Crystal, Case, Functional, Remark, "Ga 2p3/2 binding energy (referenced to the vacuum level of the adsorbate-free surface, calibrated to one measured line) [eV]"
clean GaN(10-10) surface, "surface Ga atom (bonded to 3 N, and to O of the adsorbate; 0.1 Å below the adsorbate-free surface's top heavy atom) beside intact adsorbed MeOH, 1.01 nm⁻² coverage", r2SCAN ΔSCF on r2SCAN+rVV10 geometries, "its lab check passed, but had no case like this; its calibration, in a metal, may not carry over; at best metastable, as a reacted form is lower", 1122.07
OH-terminated β-Ga2O3(010) with 5.8 terminal and 5.8 bridging hydroxyls per nm², "surface Ga atom (bonded to 5 O, and to O of the adsorbate; 1.8 Å below the adsorbate-free surface's top heavy atom) beside intact adsorbed HCOOH, 0.73 nm⁻² coverage", r2SCAN ΔSCF on r2SCAN+rVV10 geometries, "its lab check passed, but had no case like this; partly dissociated, with a bond stretched by over 18%; its calibration, in a metal, may not carry over; at best metastable, as a reacted form is lower", 1122.69
clean In0.5Ga0.5As(110) surface, "surface Ga atom (bonded to 2 As, and to O of the adsorbate; 1.1 Å below the adsorbate-free surface's top heavy atom) beside reacted O3 (split into O2 (on As and Ga) and O (on As and Ga)), 0.69 nm⁻² coverage", PBEsol ΔSCF on r2SCAN+rVV10 geometries, "its lab check passed, but had no case like this; the alloy is an ordered stand-in; its calibration, in a metal, may not carry over; other products may be lower", 1122.04
hydroxylated α-Al2O3(0001) (15.3 bridging OH/nm²), "Ga atom (in C2H5Ga; bonded to C, and to 3 O of the surface) of the adsorbed product of the step O-H* + O-GaEt2* → (O)2GaEt* + C2H6 (earlier: GaEt3 binds at O-H and loses Et as C2H6), 0.73 nm⁻² coverage", PBEsol ΔSCF on r2SCAN+rVV10 geometries, "its lab check passed, but had no case like this; its calibration, in a metal, may not carry over; the product may have lower forms", 1120.86